Computed values

- Na₂SbNbO₆ (R3̄): PBEsol formation energy -2.14 eV/atom
- PdPtSi (P6̄2m): PET-OMat-S (machine-learned potential) formation energy -0.72 eV/atom
- Y2Sc2InGa2N7 (Imm2): PBEsol formation energy -1.05 eV/atom
- Ti₈Mo₄CN₃ (P3̄m1): r2SCAN formation energy -0.81 eV/atom
- Ag₅NiSn₂ (Pm): SevenNet-0 (machine-learned potential) formation energy 0.01 eV/atom
- CdBr2, sheet: r2SCAN formation energy -1.17 eV/atom
- lithium tetrafluoroaluminate (LiAlF₄) (Cmmm): MS2 (remark: doubtful: it includes the strain energy of another functional's geometry) formation energy -3.25 eV/atom
- LaYLu₂O₆ (P3̄m1): LDA formation energy -3.85 eV/atom
- ordered Ge₀.₇₅Si₀.₂₅ (P6₃mc): MS2 (remark: doubtful: it includes the strain energy of another functional's geometry) formation energy 0.03 eV/atom
- Mg₃CdZn₂Te₆ (P3m1): PBE formation energy -0.65 eV/atom
- ordered Cd₀.₅Hg₀.₅Cu₂SiSe₄ (Pm): PBEsol formation energy -0.32 eV/atom
- Na₂Mn₃BiO₈ (R3̄m): PBE+U formation energy -1.81 eV/atom
- ScCr2 (P63/mmc): SCAN (remark: doubtful: it includes the strain energy of another functional's geometry) formation energy 0.21 eV/atom
- A-neodymium oxide: PBEsol formation energy -3.41 eV/atom [experimental value: formation enthalpy = -1809.4 kJ/mol (298 K)]
- B₅AlN₆ (P3m1): PET-OMAD-S (machine-learned potential) formation energy -1.16 eV/atom
- TaNbO₅ (P2₁/m): PBEsol formation energy -2.80 eV/atom
- MgTiB4 (Pmmm): SevenNet-0 (machine-learned potential) formation energy -0.62 eV/atom
- Ca₄PTaS₈ (C2/m): PBE formation energy -1.28 eV/atom
- ordered CuAl₀.₅Ga₀.₅S₂ (I4̄): PBEsol formation energy -0.73 eV/atom
- Ti₂ZrMoSi₄ (Pm): PBE formation energy -0.64 eV/atom
- Ge₂ZrSnO₆ (R3m): MACE-MPA-0+D3(BJ) (machine-learned potential) formation energy -2.06 eV/atom
- ScInO₃ (C2/m): optB86b-vdW (remark: doubtful: it includes the strain energy of another functional's geometry) formation energy -2.70 eV/atom
- ordered MoSe₀.₅Te₁.₅ (P6̄m2): rev-vdW-DF2 formation energy -0.34 eV/atom
- InAlO₃ (R3m): PBE formation energy -1.83 eV/atom
- Ge₂Al₂S₅ (P3̄m1): rev-vdW-DF2 formation energy -0.78 eV/atom
- AlB₃N₄ (Pmm2): PET-OMAD-S (machine-learned potential) (remark: doubtful: it includes the strain energy of another functional's geometry) formation energy -0.90 eV/atom
- AlCu (Pm-3m): PBE formation energy -0.15 eV/atom [experimental value: AlCu (η2, C2/m): formation enthalpy = -39.9 kJ/mol]
- MgSn₂O₅ (Cmcm): SCAN (remark: doubtful: it includes the strain energy of another functional's geometry) formation energy -2.17 eV/atom
- NaLaHf₂O₆ (I4̄2m): PBE formation energy -3.25 eV/atom
- tantalum disulfide (TaS₂) (R3̄m): PBE+D3(BJ) formation energy -1.14 eV/atom [experimental value: TaS2 (phase not stated): formation enthalpy = -84.6 kcal/mol (298 K)]
- W3MoSe5Te3 (P3m1): PET-OMat-S (machine-learned potential) (remark: doubtful: it includes the strain energy of another functional's geometry) formation energy -0.38 eV/atom
- wolframite-type scandium tantalate: r2SCAN formation energy -3.49 eV/atom